With MS2, we obtain for Ba3Ag3AlCd2Ge6 (space group F222) a density of states within about 0.4 eV of the Fermi level of 0.272 states/eV per atom. With r2SCAN meta-GGA, we obtain for NpS (space group Fm-3m) a net moment of 2.08 μB per atom. Calculations on Ba4Zn2PNAs2 (space group Pm) with evGW0@PBEsol yield a calculated smallest direct gap of 1.131 eV. Calculations on ZrW2C3 (space group Immm) with PET-OMAD-S (machine-learned potential) yield a volume of 10.9 Å³ per atom.